First-principles data

## trigonal SnInAu$_{2}$Ag$_{4}$ in P3m1, trigonal, 2/2 superlattice
LDA results
formation energy: 0.0 eV per atom

## cubic Co$_{2}$Mn in Fd$\bar{3}$m, cubic
GGA-PBEsol results
formation energy: 0.2 eV per atom

## SrNiSn in C2/m
r²SCAN results
formation energy: -0.5 eV per atom

## tetragonal TiSiO$_{4}$ in I4$_{1}$md, tetragonal
MS1 results
remark: doubtful: it includes the strain energy of another functional's geometry
formation energy: -2.9 eV per atom

## tetragonal W$_{2}$B in I4/mcm, tetragonal
BLYP results
remark: doubtful: it includes the strain energy of another functional's geometry
formation energy: -0.2 eV per atom
measured: formation enthalpy -65.3 kJ/mol (tetragonal C16 CuAl2-type, 298 K)

## RuPtCoNi₂Al₃ in R3m, 1 + 1 superlattice
r²SCAN results
remark: doubtful: it includes the strain energy of another functional's geometry
formation energy: -0.6 eV per atom

## orthorhombic W$_{6}$MoNb in Pmmn, orthorhombic, 2/2 superlattice
HSE results
formation energy: 0.0 eV per atom

## monoclinic InAlTi$_{2}$N in P2/m, monoclinic, 1/1 superlattice
GGA-PBEsol results
formation energy: -0.9 eV per atom

## ZrPdGa in P63/mmc
GGA-PBEsol results
formation energy: -0.8 eV per atom

## monoclinic Pt$_{2}$Ir$_{2}$PdV in C2/m, monoclinic, 1/1 superlattice
GGA-PBEsol results
formation energy: -0.2 eV per atom

## tetragonal PbCdAs$_{2}$ in I$\bar{4}$2d, tetragonal
r²SCAN results
formation energy: -0.1 eV per atom

## HfGe in Pnma
SevenNet-l3i5 (machine-learned potential) results
formation energy: -0.7 eV per atom

## Al2Te3 in I41md
WC results
formation energy: -0.4 eV per atom
measured: Al2Te3 (phase not stated): formation enthalpy -318.8 kJ/mol, or -0.6608 eV/atom (298 K)

## trigonal Cu$_{4}$Pd$_{6}$ZnMg in P$\bar{3}$m1, trigonal, 1/1 superlattice
r²SCAN results
formation energy: -0.4 eV per atom

## TaTe2 in P-6m2
HSE06+D3(BJ) results
remark: doubtful: it includes the strain energy of another functional's geometry
formation energy: -0.4 eV per atom

## tetragonal Co$_{2}$Mn$_{2}$TiZr in P$\bar{4}$m2, tetragonal, 2/2 superlattice
BLYP results
remark: doubtful: it includes the strain energy of another functional's geometry
formation energy: -0.2 eV per atom